{"compound": "4H-SiC", "system": "B_Si, 4H polytype, charge 0, spin 1/2, on the hexagonal site of Si, about Cs symmetry, nucleus: Si with 4 C at 1.86 to 1.89 Å, 1.86 Å from the atom with the most spin, mean of 2 alike", "method": "DFT-HSE06", "N↑ − N↓ in the atom's Voronoi cell [electrons]": 0.006, "N_s↑ − N_s↓ in the atom's PAW sphere [electrons]": -0.003, "p-projected spin magnetization within the atom's PAW sphere [electrons]": -0.006, "integrated d spin density inside the atomic PAW sphere [electrons]": 0.010}
{"compound": "diamond cubic Si", "space_group": "Fd-3m", "system": "nearest-neighbor Pt_Si–C_i pair, charge +1, spin 1/2, about Cs symmetry, nucleus: Si with 4 Si at 2.32 to 2.36 Å, 3.29 Å from the atom with the most spin, mean of 2 alike", "method": "PBEsol on HSE06 geometries", "N↑ − N↓ in the atom's Voronoi cell [electrons]": 0.042}
{"compound": "baddeleyite-type HfO2", "system": "nearest-neighbor Al_Hf–N_O pair, charge +3, spin 1/2, on the O site with 3 Hf at a mean 2.08 Å, about C1 symmetry, nucleus: Hf with 7 O at 2.05 to 2.29 Å, 3.21 Å from the atom with the most spin", "method": "r2SCAN on HSE06 geometries", "N↑ − N↓ in the atom's Voronoi cell [electrons]": 0.012}
{"compound": "low quartz (SiO2)", "system": "nearest-neighbor C_Si–O_i pair, charge +1, spin 1/2, about C1 symmetry, nucleus: Si with 4 O at 1.61 to 1.62 Å, 3.75 Å from the atom with the most spin", "method": "PBEsol on HSE06 geometries", "N↑ − N↓ in the atom's Voronoi cell [electrons]": 0.000}
{"compound": "β-Si3N4", "space_group": "P63/m", "system": "Mg on Si's site, charge -1, spin 1/2, about Cs symmetry, nucleus: Si with 4 N at 1.64 to 1.77 Å, 3.52 Å from the atom with the most spin, mean of 2 alike", "method": "DFT-HSE06", "N↑ − N↓ in the atom's Voronoi cell [electrons]": 0.000, "p-projected spin magnetization within the atom's PAW sphere [electrons]": -0.001, "integrated d spin density inside the atomic PAW sphere [electrons]": 0.001}
{"compound": "sinoite (Si2N2O)", "system": "Fe_Si, charge +1, spin 3/2, about C1 symmetry, nucleus: Si with 1 O at 1.61 Å and 3 N at 1.71 to 1.75 Å, 3.04 Å from the atom with the most spin", "method": "PBEsol on HSE06 geometries", "remark": "the ground state is unsure", "N↑ − N↓ in the atom's Voronoi cell [electrons]": 0.018}